{"formula": "A15 SnMo3", "xc": "r2SCAN", "near-Fermi-level density of states (DOS, window half-width ≈ 0.4 eV) [states/eV per atom]": 0.566}
{"formula": "Sc3Cu2Zn", "sg": "P-3m1", "xc": "r²SCAN-L", "near-Fermi-level density of states (DOS, window half-width ≈ 0.4 eV) [states/eV per atom]": 0.819}
{"formula": "Mn4PdNi5", "sg": "Pmmm", "xc": "BEEF-vdW", "near-Fermi-level density of states (DOS, window half-width ≈ 0.4 eV) [states/eV per atom]": 0.839, "spin polarization near EF [%]": -25.99, "max. atomic spin moment ms [μ_B]": 3.591}
{"formula": "ZnPd2LaMg", "sg": "I-4m2", "case": "neutral Mg antisite on the Zn site (Mg_{Zn}), cell size N_atoms = 25", "xc": "rev-vdW-DF2", "near-Fermi-level density of states (DOS, window half-width ≈ 0.4 eV) [states/eV per atom]": 0.486}
{"formula": "MoN", "sg": "P63/mmc", "xc": "HSE06", "remark": "doubtful: the average over energy may be far from the value at the Fermi level itself, and can even change the other way", "near-Fermi-level density of states (DOS, window half-width ≈ 0.4 eV) [states/eV per atom]": 0.293}
{"formula": "Fe3Si", "sg": "Fm-3m", "case": "Mo substituting for Fe (next to 8 Fe), 1 in 24", "xc": "r2SCAN", "near-Fermi-level density of states (DOS, window half-width ≈ 0.4 eV) [states/eV per atom]": 0.741, "spin polarization near EF [%]": -30.90, "total spin moment ms of the cell [μ_B]": 47.01, "max. atomic spin moment ms [μ_B]": 2.681}
{"formula": "Cu3Pt", "sg": "P6_3/mmc", "xc": "r²SCAN+SOC", "near-Fermi-level density of states (DOS, window half-width ≈ 0.4 eV) [states/eV per atom]": 0.396}
{"formula": "Ag2GeSSe2", "sg": "Cmc2_1", "case": "In substituting for Ge (In_{Ge}), 1 out of 6", "xc": "PBEsol", "near-Fermi-level density of states (DOS, window half-width ≈ 0.4 eV) [states/eV per atom]": 0.317}
{"formula": "Mo3W2Ta2P7", "sg": "P3m1", "case": "neutral interstitial Ta (Ta_{i}), cell size N_atoms = 56", "xc": "optB86b-vdW", "near-Fermi-level density of states (DOS, window half-width ≈ 0.4 eV) [states/eV per atom]": 0.412}
{"formula": "Pd13Al9", "sg": "P-3m1", "case": "Zn substituting for Al (site 1 of 3), 1 in 18", "xc": "r²SCAN+rVV10", "near-Fermi-level density of states (DOS, window half-width ≈ 0.4 eV) [states/eV per atom]": 0.307}
{"formula": "IrLaCa", "sg": "Pnma", "xc": "r2SCAN", "near-Fermi-level density of states (DOS, window half-width ≈ 0.4 eV) [states/eV per atom]": 0.580}
{"formula": "Hf8C4N", "sg": "R-3m", "case": "O substituting for C (O_{C}) (site 1 of 2), 1 out of 8", "xc": "HSE06", "near-Fermi-level density of states (DOS, window half-width ≈ 0.4 eV) [states/eV per atom]": 0.292}
{"formula": "α-ditantalum carbide", "sg": "P-3m1", "case": "Ga substituting for Ta (Ga_{Ta}), 5.56% Ga doping", "xc": "HSE06", "near-Fermi-level density of states (DOS, window half-width ≈ 0.4 eV) [states/eV per atom]": 0.195}
{"formula": "W2B (tungsten hemiboride)", "sg": "I4/mcm", "case": "Al substituting for B (Al_{B}), 1 out of 8", "xc": "r²SCAN+SOC", "near-Fermi-level density of states (DOS, window half-width ≈ 0.4 eV) [states/eV per atom]": 0.498}
{"formula": "Ca2Cu4AlGe3", "sg": "P-4m2", "case": "neutral Ge vacancy (5-fold site), 30-atom cell", "xc": "HSE12s", "near-Fermi-level density of states (DOS, window half-width ≈ 0.4 eV) [states/eV per atom]": 0.332}
{"formula": "Pt3SSe3Te2", "sg": "P1", "xc": "PBEsol", "near-Fermi-level density of states (DOS, window half-width ≈ 0.4 eV) [states/eV per atom]": 0.327}
{"formula": "Sn2Y", "sg": "Fddd", "xc": "SG4", "near-Fermi-level density of states (DOS, window half-width ≈ 0.4 eV) [states/eV per atom]": 0.481}
{"formula": "CoNiInSb", "sg": "Pmma", "case": "neutral Co-on-Sb antisite, 32-atom cell", "xc": "HSE06", "near-Fermi-level density of states (DOS, window half-width ≈ 0.4 eV) [states/eV per atom]": 0.362, "spin polarization near EF [%]": 1.32, "total spin moment ms of the cell [μ_B]": 14.84, "max. atomic spin moment ms [μ_B]": 2.329}
{"formula": "K2N2F", "sg": "P-1", "case": "P substituting for N (P_{N}), 1 out of 14", "xc": "r2SCAN", "near-Fermi-level density of states (DOS, window half-width ≈ 0.4 eV) [states/eV per atom]": 0.363}
{"formula": "NbZrCN", "sg": "P3m1", "case": "Hf substituting for Zr (Hf_{Zr}) (site 3 of 3), 16.7% Hf doping", "xc": "rev-vdW-DF2", "near-Fermi-level density of states (DOS, window half-width ≈ 0.4 eV) [states/eV per atom]": 0.284}
{"formula": "Fe6GaGe", "sg": "P-6m2", "case": "neutral Ge-on-Fe antisite (site 2 of 2), 24-atom cell", "xc": "r2SCAN", "near-Fermi-level density of states (DOS, window half-width ≈ 0.4 eV) [states/eV per atom]": 0.554, "spin polarization near EF [%]": -33.73, "total spin moment ms of the cell [μ_B]": 42.75, "max. atomic spin moment ms [μ_B]": 2.679}
{"formula": "Sn6AuCo", "sg": "R-3", "case": "Ag substituting for Au (Ag_{Au}), 1 out of 4", "xc": "PBEsol", "near-Fermi-level density of states (DOS, window half-width ≈ 0.4 eV) [states/eV per atom]": 0.521}
{"formula": "W3VN4", "sg": "Pmm2", "case": "neutral W vacancy defect (Va_{W}) (site 2 of 3), cell size N_atoms = 32", "xc": "r2SCAN", "near-Fermi-level density of states (DOS, window half-width ≈ 0.4 eV) [states/eV per atom]": 0.390}
{"formula": "Ni2Fe", "sg": "P-3m1", "case": "Mn substituting for Ni (Mn_{Ni}), 1 out of 18", "xc": "r2SCAN", "near-Fermi-level density of states (DOS, window half-width ≈ 0.4 eV) [states/eV per atom]": 0.825, "spin polarization near EF [%]": -65.33, "total spin moment ms of the cell [μ_B]": 41.27, "max. atomic spin moment ms [μ_B]": 3.592}